DFT results

At the r²SCAN+rVV10 level, SiH2S in C2/m shows a density of 1.72 g/cm³, a formation energy ΔEcp relative to the most competing phases of 22 meV atom⁻¹ and a crystal binding energy relative to isolated atoms of 3.42 eV per atom. According to r²SCAN+U, CoSrO2 in Cmcm has a heat of formation of -2.16 eV per atom. At the r²SCAN linear response level, BaHo2NiO5 in Immm (transition: Néel) shows a Néel temperature in the mean-field approximation (linear response) of 281 K, a Weiss temperature from linear-response exchange parameters of -265 K, a magnon bandwidth from linear-response theory of 80 meV and a magnon velocity vm calculated by the linear-response method of 45.4 km/s. According to r²SCAN+U, Co3O3(PO4) in R3m has a maximum local magnetic moment of 2.84 μ_B, a volume magnetization μ0M of 0.00 T and a ferromagnetic stabilization energy relative to the lowest competing magnetic order of -198 meV per magnetic atom. According to r²SCAN+U+rVV10, ReVBr2Cl4 in C2 has a density of 4.55 g/cm³ and a formation energy ΔEcp relative to the most competing phases of 29 meV atom⁻¹. According to r²SCAN+rVV10, NiBr2Cl2 in P-3m1 (remark: the magnetic order is undecided) has a net spin moment of 0.39 μ_B/atom. According to r2SCAN meta-GGA, Ti4Mn3LaO12 in Im-3 has a cell volume per atom of 10.8 Å^3/atom. At the r²SCAN+rVV10 level, MgGeF6 in R-3 shows a bulk modulus B0 of 38 GPa. At the r²SCAN+rVV10 level, HgPbF6 in R-3 shows a bulk modulus B0 of 33 GPa. According to r²SCAN+rVV10, Bi3Tm2Tl5Te10 in Cmcm has a heat of formation of -0.65 eV per atom. At the r²SCAN+rVV10 level, Sc3CNF2 in R3m shows a bulk modulus B0 of 99 GPa. At the HSE06+D3 level, Bi2CaSeS3 in R3m shows a cell volume per atom of 24.9 Å^3/atom. At the r²SCAN+rVV10 level, SbSiTe3 in R-3 shows a heat of formation of -0.14 eV per atom. At the HSE06+D3 level, MoVO5 in P4/n shows a heat of formation of -2.11 eV per atom. At the r2SCAN meta-GGA level, Mn5Ca3N8 in P-4 shows a cell volume per atom of 12.7 Å^3/atom. According to r2SCAN meta-GGA, Lu2Ni3 in Cmce has a bulk modulus B0 of 119 GPa. According to the learned potential PET-MAD, at its own relaxed structure and not DFT's, Ru3Nb2TiAs3 in Imm2 has a MLIP-relaxed volume of 17.44 Å^3/atom, a ΔEf (MLIP-only relaxation) of -0.637 eV per atom and a ML-predicted energy above hull at the ML-relaxed geometry of 27 meV atom⁻¹. At the r2SCAN meta-GGA level, Fe4HfGe2 in Pnnm shows a heat of formation of -0.21 eV per atom. At the r²SCANh level, 2H-WSeS shows a heat of formation of -0.76 eV per atom. At the r2SCAN meta-GGA level, Cd2Pt2U in I4/mmm shows a density of 14.38 g/cm³, a formation energy ΔEcp relative to the most competing phases of 78 meV atom⁻¹, a crystal binding energy relative to isolated atoms of 4.31 eV per atom and a DOS(EF) of 0.72 per eV per atom. At the r²SCAN+rVV10 level, KAsO2 in Pbcm shows a density of 3.50 g/cm³, a formation energy ΔEcp relative to the most competing phases of -53 meV atom⁻¹ and a crystal binding energy relative to isolated atoms of 4.13 eV per atom. According to r2SCAN meta-GGA, Pt2NpGeSi in P4/nmm has a net spin moment of 0.00 μ_B/atom. According to HSE06 hybrid DFT, NiCrO5As in C2/c has a cell volume per atom of 11.4 Å^3/atom. At the r2SCAN meta-GGA level, KLaSiS4 in P21/m shows a net spin moment of 0.00 μ_B/atom.